ordered PbHf0.5Ti0.5O3 (space group R3m)
functional: DFT (PBEsol)
hole effective mass m_h* harmonically averaged over directions: 0.594 m0
Hill-averaged shear modulus G_H: 44.54 GPa
Young's modulus (Voigt–Reuss–Hill average): 121.1 GPa
C11: 256.4 GPa
C12: 116.3 GPa

Nb3Si (space group I-4), -2.25% (001) biaxial strain, out-of-plane dimension fixed
functional: SevenNet-0 (machine-learned potential)
energy difference ΔE with respect to the unstrained lattice: 22.52 meV atom⁻¹
average in-plane normal stress (+ tensile, − compressive): -9.780 GPa

ordered Mg0.5Cd0.5S0.5Se0.5 (space group Pmm2), -2% (001) biaxial strain
functional: DFT (PBEsol)
cell length a: 4.080 Å
length of lattice vector b: 4.087 Å
c-axis length: 5.995 Å
volumetric mass density: 4.115 g/cc
⟨d_NN⟩: 2.495 Å
minimum distance from Se to its nearest neighbors: 2.549 Å

CuAu-ordered In0.5Ga0.5Sb
functional: PET-OMat-S (machine-learned potential)
frequency of the lowest Γ-point optical mode (negative values denote imaginary frequencies): 40.63 cm⁻¹